First-principles data

Compound  Method  Result
Cu₃Au(110) (Pm-3m) on top of B₆As(10-11) (R-3m)  r2SCAN+rVV10  shortest interfacial contact distance 2.13 angstrom; interface dipole -0.94 eV
Pt₆Si₅(001) (P2₁/m) on top of CaMg₂Sb₂(0001) (P-3m1)  r2SCAN+rVV10  shortest interfacial contact distance 2.58 angstrom; interface dipole 2.02 eV
Mo₃B₂(201) (P4/mbm) on top of GeTe(110) (Fm-3m)  r2SCAN+rVV10  shortest interfacial contact distance 2.53 angstrom; interface dipole 0.04 eV
Re(0001) (P6₃/mmc) on top of YScO₃(110) (Pnma)  r2SCAN+rVV10  shortest interfacial contact distance 1.97 angstrom; interface dipole 2.64 eV
FePt(100) (P4/mmm) on top of MoO₂(100) (P4₂/mnm)  r2SCAN+rVV10  shortest interfacial contact distance 1.82 angstrom; ΔΦ (FePt relative to MoO₂) -2.36 eV
Ir₂P(100) (Fm-3m) on top of ZnTe(100) (F-43m)  r2SCAN+rVV10  shortest interfacial contact distance 2.52 angstrom; interface dipole -0.80 eV
HoTl(100) (Pm-3m) on top of Cu₂ZnGeTe₄(001) (I-4)  r2SCAN+rVV10  shortest interfacial contact distance 2.66 angstrom; interface dipole -1.58 eV
P6/mmm NbAu2(10-11) on P63mc AlN(10-10)  r2SCAN+rVV10  shortest interfacial contact distance 2.16 angstrom; interface dipole 0.62 eV